Calculated properties

Experiment gives LiF (Fm-3m) a band gap of 13.7 eV (single crystal, optical absorption). When wurtzite lithium fluoride [P6_3mc, #186] is calculated with rSCAN, the calculated bandgap energy is 8.41 eV.
We ran HSE06@PBE on cubic lead zirconate (at 4 GPa) and found that its calculated bandgap energy is 3.50 eV.
Measurements on unstrained Si3N4 (γ, spinel, Fd-3m) find a band gap of 5.05 eV. We ran HSE06@PBE on cubic silicon nitride (+1.6% biaxial strain in the (110) plane, other dimensions held) and found that its calculated bandgap energy is 4.43 eV.
When PtMoSe2Te2 [P3m1] is calculated with GGA-PBEsol, the calculated bandgap energy is 0.00 eV.